Computed values

1. N2 on unpassivated, bare Mo(110), intact molecule, surface coverage 0.89 nm^-2: rev-vdW-DF2 min. d(N–Mo), adsorbate N to surface Mo 2.07 Å